Computed values

Q: What does DFT-HSE06 give for a slab cut parallel to the (110) plane of NiFe (film thickness ~10 Å, {110}-oriented with respect to the parent cubic axes)?
A: The density of states within about 0.2 eV of the Fermi energy is 0.261 states/eV per atom, the spin polarization P close to the Fermi level is 9.37 % and the largest atomic spin magnetic moment is 3.329 μ_B.

Task: estimate the DFT-r2SCAN result for a slab cut parallel to the (100) plane of CaPd2InGa (film thickness ~9 Å, plane indexed on the ordered lattice, Sn replacing the outermost Ga atoms).
Answer: density of states within about 0.2 eV of the Fermi energy 0.569 states/eV per atom

Task: estimate the optB88-vdW result for a slab cut parallel to the (001) plane of SrZn (ca. 12 Å thick, outermost zinc exchanged for cadmium).
Answer: density of states within about 0.2 eV of the Fermi energy 0.934 states/eV per atom

Q: What does DFT-r2SCAN give for a (100)-oriented surface of MnAu2Sn6 (Immm, No. 71) (9.0 Å thick film)?
A: The density of states within about 0.2 eV of the Fermi energy is 0.439 states/eV per atom, the spin polarization P close to the Fermi level is -5.01 % and the largest atomic spin magnetic moment is 4.149 μ_B.

Q: What does r2SCAN+SOC give for a (110)-oriented surface of Au5AgZn4 (P4/mmm, No. 123) (8.6 Å thick film)?
A: The density of states within about 0.2 eV of the Fermi energy is 0.284 states/eV per atom.

Q: What does DFT-HSE06 give for a (010)-oriented surface of VHf3NbC5 (Imm2, No. 44) (6.7 Å thick film)?
A: The density of states within about 0.2 eV of the Fermi energy is 0.219 states/eV per atom.

Q: What does BEEF-vdW give for the (110) surface of La5InSe4 (I4/m) (13.7 Å film)?
A: The density of states within about 0.2 eV of the Fermi energy is 0.554 states/eV per atom.

Q: What does DFT-r2SCAN give for a (110)-oriented surface of CaZnSn (F-43m, No. 216) (4.7 Å thick film) (remark: doubtful)?
A: The density of states within about 0.2 eV of the Fermi energy is 0.357 states/eV per atom.